First-principles data

Task: estimate the DFT (PBEsol) result for TlYGeBr₆ (P312).
Answer: me* 0.89 m₀